Calculated properties

* otherwise H-covered Si0.75Ge0.25(001)-2×1, band of the Si-Si stretch of SiH3 bonded to Si (mixed with the motion of the slab's own bonds; 2 modes per cell) at the reacting site after the step Si2H6(g) → SiH3* + SiH3* (at the two atoms of one dimer (bare Si and bare Si)), 2.4 nm² cell: rev-vdW-DF2 (remark: the product may have lower forms) mean length of the stretching bonds 2.345 Å
* the aqueous reaction H2O2 + Si(OH)2(NHSiH3)(CH2SiH3) → SiH3(NH2) + Si(OH)2(OOH)(CH2SiH3), undissociated molecules at 1 mol/L in pure water, no explicit solvent: ωB97M-V/SMD//B3LYP-D4 (remark: checked against only a few measurements) Gibbs energy of reaction at 25 °C -15.9 kJ/mol, electronic energy of reaction -11.8 kJ/mol
* α-cristobalite SiO₂(101) with single silanols (one OH per surface Si) at 4.9 per nm², reaction O-SbBr2* + H2O → O-SbBr(OH)* + HBr (co-reactant's ligand exchange; following O-H* + SbBr3 → O-SbBr2* + HBr; the grafted Sb is bonded to one O of the surface), 1.63 nm² cell: transition-state theory on ωB97M-V//r2SCAN+rVV10 with a CCSD(T) cluster correction (remark: r2SCAN+rVV10 missed its lab check on barriers; a barrierless path may exist; a lower path may exist; the products lie above the transition state) log10 of the rate constant of crossing the barrier in s⁻¹ (from the adsorbed state, 300 °C) 4.1, log10 of the rate constant of crossing the barrier in s⁻¹ (from the adsorbed state, 400 °C) 5.2
* HfC (Fm-3m, no. 225), vacancy-mediated Ru diffusion, on Hf's site, paired with a vacancy of Hf: RPBE on r2SCAN geometries (remark: the same calculation in r2SCAN missed its lab check; a lower path may be missing) activation energy of diffusion at a fixed vacancy concentration 3.16 eV